With r2SCAN+SOC, we obtain for CuHf2Bi3 (space group P-4m2, tetragonal) a density of states within about 0.4 eV of the Fermi level of 0.511 states/eV per atom.

Calculations on Tl2HSBr (space group P21/m) with HSEsol yield a calculated smallest direct gap of 2.406 eV.

With DFT-r2SCAN, we obtain for a neutral calcium vacancy defect in Ca2Pt3PdGe4 (space group P-4m2, tetragonal) (30-atom supercell) a density of states within about 0.4 eV of the Fermi level of 0.459 states/eV per atom.

With TM, we obtain for cerium at the niobium position in NbO (space group Pm-3m, cubic) (1 of 12 replaced) (remark: doubtful: it includes the strain energy of another functional's geometry) a substitution energy of 0.20 eV.